crystal & symmetry & case & method & remark & solute-vacancy binding energy (positive if they attract) [eV] \\
\hline
niobium nitride & P6̄m2 & gold diffusion by exchange with a vacancy, N-site substitutional–vacancy pair, vacancy also on the N site & RPBE on r²SCAN geometries & not checked against measurements; the host rearranges differently round the pair and the lone vacancy & 0.90 \\
OsAl & Pm-3m & Hf migration by the vacancy mechanism, on Al's site, paired with a vacancy of Al & r²SCAN & not checked against measurements; in the lowest pair an atom of Os has filled the Al vacancy and left its own site empty & 0.15 \\
nickel monoaluminide & Pm3̄m & antimony diffusion by exchange with a vacancy, begun from Sb on an Ni site and an Ni vacancy, lowest pair configuration with Sb relocated to an Al site & r²SCAN & not checked against measurements; may not be converged with the cell's size; the host rearranges differently round the pair and the lone vacancy & 0.75 \\
Ti₂CN & I4₁/amd & tin diffusion by exchange with a vacancy, atomically ordered alloy, impurity substituting for titanium and paired with a vacant titanium site & PBEsol on r²SCAN geometries & not checked against measurements & 0.30 \\
AlSc & Pm3̄m & beryllium diffusion by exchange with a vacancy, Sc-site substitutional–vacancy pair, vacancy also on the Sc site & optB86b-vdW on r²SCAN geometries & not checked against measurements; may not be converged with the cell's size & 0.20 \\
vanadium nitride & P6̄m2 & yttrium diffusion by exchange with a vacancy, V-site substitutional–vacancy pair, vacancy also on the V site & r²SCAN & not checked against measurements; a structure wasn't relaxed in its final electronic state & 1.33 \\
titanium disilicide & Cmcm & tungsten diffusion by exchange with a vacancy, replacing titanium, paired with a titanium vacancy, with a < c < b & PBEsol on r²SCAN geometries & not checked against measurements & 0.30 \\
Al₃Ru₂ & I4/mmm & calcium diffusion by exchange with a vacancy, Ru-site substitutional–vacancy pair, vacancy also on the Ru site & r²SCAN & not checked against measurements & 1.44 \\